crystal & case & method & remark & final-state energy relative to the isolated neutral passivated site and gas-phase HCl [eV] \\
\hline
Si dangling bond with two Si and one O back bonds near the interface of Si(001) with a HfO$_2$/SiO$_2$ stack & 0.6 Å into the Si from interface 1, the upper (001) face of Si against SiO2, total charge 0, reaction: Si-H + HCl → Si-Cl + H2 & HISS & one path at one site in one model; the products have a lower arrangement; not checked against measurements & 0.18 \\